Simulation summary

CaSb₂SnO₆ (space group R3) / DFT-PBEsol / density: 5.274 g/cc / average nearest-neighbor distance: 2.055 angstrom / cell parameter a: 5.916 angstrom / length of lattice vector c: 15.53 angstrom / avg. NN distance at the Sn site (6 neighbors): 2.102 angstrom
Ga5AlN4As2 (space group P3m1) / DFT-r2SCAN / density: 5.540 g/cc / average nearest-neighbor distance: 2.030 angstrom / cell parameter a: 3.417 angstrom / length of lattice vector c: 17.24 angstrom / avg. NN distance at the As site (4 neighbors): 2.344 angstrom